{"formula": "ZrMo2S6", "sg": "Cm", "xc": "GFN1-xTB (tight binding)", "density of states N(E) averaged over approximately E_F ± 0.4 eV [states/eV per atom]": 0.578}